Simulation summary

When Cd₂LuYb in Fm3̄m, #225 is calculated with r2SCAN meta-GGA, the density ρ is 9.47 g/cm3, the cohesive energy (E_coh) is 2.48 eV per atom and the Fermi-level density of states is 0.88 per eV per atom.